First-principles data

[harmonic transition-state theory on optB88-vdW//rev-vdW-DF2] the reaction C2H2* + O* → CHC* + OH* on Ir(100) (remark: the same calculation in rev-vdW-DF2 missed its lab check on barriers): common logarithm of the rate constant of the forward reaction in s⁻¹ per site, at 200 °C and unit coverages = -0.5, common logarithm of the rate constant of the forward reaction in s⁻¹ per site, at 300 °C and unit coverages = 1.9, common logarithm of the rate constant of the forward reaction in s⁻¹ per site, at 400 °C and unit coverages = 3.5, log10 of the backward rate constant in site⁻¹ s⁻¹ at 300 °C and unit coverages = 3.6
[DFT-r2SCAN] amorphous In-Ga mixed oxide with a molar In-to-Ga ratio of 1:1, O atom (bonded to 2 In and 2 Ga; 3.25 Å from the defect) at interstitial H (charge +1; as a hydroxyl; nearest metals Ga at 2.3 Å, Ga at 2.5 Å, In at 2.7 Å, In at 2.8 Å and Ga at 3.3 Å) (remark: such values missed their lab check; a learned potential made the glass; includes a lasting rearrangement of the glass): ¹⁷O quadrupolar coupling constant C_Q = 2.34 MHz, quadrupolar asymmetry parameter ηQ = 0.68
[harmonic transition-state theory on RPBE//rev-vdW-DF2] reaction Ni(dmap)2* → Ni(dmap)* + dmap* on Al/Ni-terminated NiAl(110) precovered with 1.8 CH3CH(CH2)CH3 per nm², 1.64 nm² cell, dmap: 1-dimethylamino-2-propoxide (remark: the path may rise further; only an estimate, as no saddle converged; may be too fast, as any rise to the separated fragments isn't counted; DFT didn't follow the whole path): log10 k_fwd (s⁻¹) at 200 °C = 10.7, log10 k_fwd (s⁻¹) at 300 °C = 11.2, log10 k_fwd (s⁻¹) at 400 °C = 11.5
[r2SCAN on HSE06 geometries] wurtzite gallium mononitride, point defect Pd_Ga, charge 0, spin 3/2, about C3v symmetry, nucleus: Ga with 4 N at 1.94 to 1.95 Å, 3.21 Å from the atom with the most spin, mean of 3 alike: ⁶⁹Ga nuclear quadrupole coupling eQV_zz/h = 3.98 MHz, atomic spin population (Voronoi partitioning) = 0.004 electrons